DFT results

At the r²SCAN with HSE06 band edges level, Cr on In's site in InAl3As4 [P-43m] (an ordered alloy) (remark: this method missed its lab check) shows a most positive thermodynamically stable charge state of 1 e.

According to r²SCAN with HSE06 band edges, an arsenic substitutional on fluorine in rhombohedral YOF [R-3m] has a most positive thermodynamically stable charge state of 6 e.

According to HSE06, a zinc substitutional on bismuth in orthorhombic SrBi2Ta2O9 [Cmc21] (remark: a further charge may be stable; not checked against measurements) has a most positive thermodynamically stable charge state of 2 e and a minimum stable charge state of -1 e.

At the DD-RSH-CAM level, Gd on Zr's site in ZrO2 [P42/nmc] (remark: this method missed its lab check) shows a most positive thermodynamically stable charge state of 1 e and a minimum stable charge state of -1 e.

At the DD-RSH-CAM level, a ruthenium substitutional on zinc in ordered Mg0.125Zn0.875Se [F-43m] (ordered compound, not a random alloy, Wyckoff site 4b, 4 × Se at d_avg = 2.47 Å) shows a most positive thermodynamically stable charge state of 2 e and a minimum stable charge state of -1 e.

According to DD-RSH-CAM, Cu on Al's site in GaAlSb2 [P-4m2] (an ordered alloy) (remark: this method missed its lab check) has a most positive thermodynamically stable charge state of 0.00 e and a minimum stable charge state of -2 e.

At the r²SCAN+rVV10 with HSE06 band edges level, a tungsten substitutional on bismuth in rhombohedral Bi2Te3 (remark: a charge may not be stable; this method missed its lab check) shows a most positive thermodynamically stable charge state of 3 e.

According to DD-RSH-CAM, silicon at an interstitial site in ordered Ga0.75Al0.25P [P-43m] (alloy with an ordered atomic arrangement) (remark: a lower state may be missing; the guest may have taken a host atom's site; a further charge may be stable; this method missed its lab check) has a most positive thermodynamically stable charge state of 4 e.